wurtzite AlN with Y on 33.3% of the cation sites, (0001) film at -2% biaxial strain, one quasi-random Al32Y16N48 cell, uniform polarization reversal through the layered hexagonal structure by HSE06 on r2SCAN+rVV10 geometries (remark: not checked against measurements) → transition-state energy for polarization switching, relative to the initial polar state 430.0 meV per formula unit
the aqueous cleavage of the Si-N bond of SiF3-N(SiH3)2 (a cluster model of silicon nitride) by water (helped by acetic acid), 3 further explicit waters, etchant at 1 mol/L, associative path by ωB97M-V/SMD//B3LYP-D4 (remark: this method missed its lab check) → electronic energy ΔE of the prereaction complex referenced to the free reactants -35.5 kJ/mol, electronic energy of TS1 (Si–O bond formation) relative to the isolated reactants -33.0 kJ/mol, electronic energy change from the separated reactants to the first intermediate (adduct) -51.4 kJ/mol, electronic energy of the second transition state (hydrogen transfer) with respect to the isolated reactants -51.2 kJ/mol, electronic energy of the second intermediate (adduct) relative to the isolated reactants -63.5 kJ/mol, electronic energy of the third saddle point (H transfer) relative to the separated-reactant limit -33.0 kJ/mol
vapor-phase ligand metathesis of Ti(CH3)Br3 with Al(CH3)3 giving Ti(CH3)2Br2 and Al(CH3)2Br by PBE0-D3(BJ)//ωB97X-D3(BJ) (remark: not checked against measurements) → ΔH of reaction at 298 K 4.8 kJ/mol
Ar located at the Σ5 (001) twist grain boundary of bcc Mo, one impurity atom per 0.99 nm² by PBEsol (remark: only its sign in r2SCAN was checked against measurements) → change in ideal work of separation per segregant atom, Rice-Wang thermodynamic model, segregant at its most favourable site on either fracture surface (negative if embrittling) -6.65 eV
indium gallium zinc oxide [P2/m], Hf_In-V_Ga pair, cation-ordered structure, In site coordinated by 6 O, average distance 2.19 Å, total magnetic moment 1 μB for q = +1 and 2 μB for q = 0, metastable configuration for q = +1 by HISS + one-dimensional multiphonon theory with HSE06 coupling (remark: may be a broken-symmetry spin state; one charge is never the lowest (negative U); the carrier changes its orbital on the way; from an extrapolated curve; near or past the s-wave limit, so it only shows fast capture; such values missed their lab check badly, and real capture can be far faster) → direct multiphonon hole capture cross-section at room temperature, charge state 0 9.2e-15 cm²
Pca2_1 Hf0.5Zr0.5O2:(La,Ti) with 12.5% La and 6.25% Ti on the cation sublattice and 3.12% charge-compensating V_O on the O sublattice, zero pressure, one Hf13Zr13La4Ti2O62 SQS by r2SCAN+rVV10 → mean Born dynamical charge of La 4.31 e, mean Born dynamical charge of Hf 5.25 e, mean Born dynamical charge of Zr 5.29 e, mean Born dynamical charge of Ti 4.69 e, mean Born dynamical charge of O -2.64 e
Ga vacancy near the HfO2/GaN(0001) interface, 3.5 Å inside GaN from its Ga-polar (0001) interface with HfO2 (interface 1), bonded to 4 N by HSE06 (remark: one site in one model; the defect moves or rebonds away from this site; includes a wider rearrangement of the stack; this method missed its lab check) → U_eff (q = +2) 1.04 eV
one O atom on free-standing monolayer h-BN with a 21.8° tilt grain boundary of pentagons and heptagons containing B–B bonds, relaxed defect not equivalent on both faces, the upper face chosen by convention by HSE06-D3(BJ) on r2SCAN+rVV10 geometries (remark: barely checked against measurements) → binding energy at the most stable site (relative to the free atom, positive if bound) 6.81 eV, E(adsorbed) − E(sheet) − ½E(O2), deepest site -4.13 eV, energy of the deepest site relative to adsorption on the pristine sheet -5.41 eV
amorphous In-Zn-O with In:Zn = 5:1, O atom (bonded to 3 In and 1 Zn; 3.21 Å from the defect) at an O vacancy with one H 2.1 Å away (charge -1; as H on metal; the missing O was bonded to 3 In; the metals nearest to the vacant site are In at 1.7 Å, In at 1.8 Å, In at 2.2 Å, In at 3.6 Å and In at 3.9 Å) by LAK on r2SCAN geometries (remark: such values missed their lab check; a learned potential made the glass; the structure isn't a minimum in HSE06; metals trap two of the electrons, and in HSE06 such forms are almost never as stable as charge +1) → ¹⁷O quadrupolar coupling constant C_Q 1.53 MHz
the aqueous cleavage of the Si-H bond of Si(SiH3)3-H (a cluster model of silicon) by F⁻, no further explicit waters, etchant at 1 mol/L, associative path by ωB97M-V/SMD//B3LYP-D4 (remark: this method missed its lab check; rough, as its top isn't a saddle; with so few waters the barrier may be far off) → Gibbs free energy barrier at 25 °C (largest rise from the reactants or any preceding minimum) 96.6 kJ/mol, log10 of the per-bond transition state theory rate in s⁻¹ at 25 °C in 1 M etchant -4.1, Eyring log(k2/M⁻¹ s⁻¹) per bond at 25 °C and infinite dilution 0.3
Si3H8* dissociation into SiH3SiH2SiH2* and H* on Si-terminated TaSi2(10-12) with 6.5 preadsorbed I atoms per nm², slab area 1.53 × 10⁻¹⁴ cm² per cell by harmonic transition-state theory on rev-vdW-DF2 (remark: this method missed its lab check on clean surfaces' barriers; the surface itself rearranges; the search may have missed a lower arrangement of the layer; the barrier may be far too high, as the top wasn't joined to the reactant; no saddle, as the path falls straight to the products; further bonds break past the saddle) → log10(sr) at 300 °C, with sr the reactive sticking coefficient without blocking by the layer -17.8
zircon (ZrSiO4), F_O-V_Si pair, charge 0, spin 1/2, about Cs symmetry, nucleus: Zr with 8 O at 2.14 to 2.20 Å, 2.16 Å from the atom with the most spin by r2SCAN on HSE06 geometries (remark: the isotropic part lacks core polarization; in a test radical the isotropic part was over 25% off the all-electron value) → ⁹¹Zr dipolar hyperfine term T (A∥ = a_iso + 2T) -0.51 MHz
zinc blende indium monophosphide [F-43m], N_P-H_i pair, charge +1, C3v symmetry, atom: the defect's H, with 1 N as neighbours by r2SCAN → Einstein frequency along the stiffest axis (all other atoms fixed) 3225 1/cm, Einstein-oscillator wavenumber ν̃_E for one atom vibrating along its second-stiffest axis in an otherwise rigid lattice 778 1/cm, Einstein wavenumber along the softest principal axis (all other atoms fixed) 776 1/cm
tetragonal SrTiO3 [I4/mcm], Pt on Ti's site, charge -1, spin 1/2, about C1 symmetry, nucleus: O with 1 Ti at 1.92 Å, 1 Pt at 2.00 Å and 4 Sr at 2.62 to 2.90 Å, 2.0 Å from the atom with the most spin by DD-PBE0 on HSE06 geometries (remark: some of the distortion may be the host's own) → isotropic part of the ¹⁷O hyperfine tensor -12.1 MHz, ¹⁷O anisotropic HFCC A_aniso (A∥ = A_iso + 2A_aniso) -1.84 MHz, ¹⁷O NQCC -5.98 MHz, N↑ − N↓ in the atom's Voronoi cell 0.010 electrons
hydroxylated (-111)-oriented monoclinic HfO2 surface with 2.3 × 10¹⁴ terminal and 2.3 × 10¹⁴ bridging OH per cm², band of the skeletal bend at CH bonded to two C and Hf (the lower in wavenumber of 2 such; 4 modes per cell) at the reacting site after the step O-H* + HfCp2Cl2 → O-Hf(C5H5)2Cl* + HCl, computational cell 1.3 nm² in area by r2SCAN+rVV10 (remark: such values missed their lab check in r2SCAN+rVV10; the product may have lower forms) → intensity-weighted harmonic frequency ΣI_iω_i/ΣI_i 624 1/cm, harmonic frequency ω of the deuterated analog (D for H) 552 1/cm
Al2O3/4H-SiC(0001) interface, C atom (bonded to 4 Si at 1.86 to 1.91 Å; 2.2 Å from the defect's centre; 3.9 Å into the 4H-SiC from the interface at the Si face (0001) of 4H-SiC) at interstitial H (charge -1; 5.2 Å into the 4H-SiC from the interface at the Si face (0001) of 4H-SiC) in a stack by r2SCAN ΔSCF on HSE06 geometries (remark: atoms' shifts narrowly missed their lab check; one small model of the interface) → C 1s core-level shift (CLS) referenced to the average binding energy inside the 4H-SiC with the defect absent -0.59 eV
amorphous In-Ga-Zn-O (In:Ga:Zn = 2:1:1), O atom (bonded to 1 In, 1 Ga and 2 Zn; 2.26 Å from the defect) at interstitial H (charge -1; as a hydroxyl; nearest metals Zn at 2.4 Å, Zn at 2.4 Å, Ga at 2.8 Å, In at 2.9 Å and Ga at 3.0 Å) by LAK on r2SCAN geometries (remark: such values missed their lab check; a learned potential made the glass; it may ionize in a larger cell; metals trap two of the electrons, and in HSE06 such forms are almost never as stable as charge +1) → ¹⁷O quadrupolar coupling constant C_Q 3.86 MHz
scission of the Sn-O linkage in Sn(OH)3-OGa(OH)2(H2O), a cluster model for an oxide containing In, Ga, Zn or Sn such as IGZO or ITO, by H3PO4 in water, extra explicit waters: 3, etchant: 1 M, path: new group binds to the metal first by B3LYP-D4/C-PCM (remark: this method missed its lab check; a lower path may exist; the metal has fewer neighbors than in many solids, so may react far more easily than its film; the metal may hold too few waters; ωB97M-V's barriers on metals are below measured ones; forms with a further bridge, which can be much lower, were left out) → increase in Gibbs energy at 25 °C across the pair of points setting the barrier in ωB97M-V 55.9 kJ/mol
*SiHSi → *SiH + *Si over Rh(100) by harmonic transition-state theory on RPBE//rev-vdW-DF2 → log10 of the site-normalized backward rate constant in s⁻¹ at unit coverages, 300 °C 2.3
tungsten monocarbide [P-6m2], Ca impurity, rich limits from the elemental reference phases or the onset of spontaneous vacancy formation, neglecting secondary compound phases by RPBE on r2SCAN geometries (remark: the same calculation in r2SCAN missed its lab check; may not be converged with the cell's size; this route is in doubt) → equilibrium activation energy Q for diffusion via W vacancies in the W-rich limit, measured from its lowest-energy site 8.85 eV, activation energy for W-vacancy-mediated diffusion at equilibrium under C-rich conditions, referenced to the most stable site 8.44 eV
N substituting for O at the 180° domain wall on (010) in ferroelectric orthorhombic (Pca2_1) Hf0.5Zr0.5O2, with the tetragonal pattern kept and the polar layers in register, cations ordered in planes that alternate along c, at -1% biaxial strain across the polar axis, charge -1, defect at (0.25, 0.75, 0.25) of the non-polar parent's cell, 3-fold O site, one defect per 53 Å² of wall by r2SCAN+rVV10 (remark: not checked against measurements; uncorrected for its images' field, which can attract the wall) → defect energy offset between the two domains, magnitude 0.043 eV
gaseous BMe2(NHMe), name: dimethyl(methylamino)borane by G0W0@ωB97X-D3(BJ)//ωB97X-D3(BJ) (remark: not checked against measurements) → BE of occupied level 11 (levels counted from the highest, degeneracies grouped) 21.7 eV, BE of occupied level 12 (levels counted from the highest, degeneracies grouped) 22.1 eV, BE of occupied level 13 (levels counted from the highest, degeneracies grouped) 22.7 eV, BE of occupied level 14 (levels counted from the highest, degeneracies grouped) 27.7 eV
HfZrO4 [Pc], La on Hf's site next to Ti on Hf's site, an ordered alloy, in its lowest form at each charge by HSE06 (remark: the pair may not be bound; the supercell may bias an open shell's anisotropy; not checked against measurements) → strain derivative of the defect formation energy, dE_f/dε, for biaxial tension in the (001) plane, q = -3, EF at the VBM -241 meV/%, strain derivative of the defect formation energy under uniaxial tension along [100], charge state -3, Fermi level at the VBM -10 meV/%
anatase (titanium(IV) oxide), Al_Ti-Y_Ti pair, charge 0, atom: Al with 6 O at 1.80 to 2.02 Å, part of the defect by r2SCAN ΔSCF (remark: such values missed their lab check, which had only other elements) → Al 2p XPS chemical shift vs. Al on the Ti site (q = -1) 0.37 eV, Al 2p initial-state CLS vs. Al_Ti (q = -1) 0.30 eV, final-state component of the Al 2p CLS (vs. Al_Ti with q = -1) 0.07 eV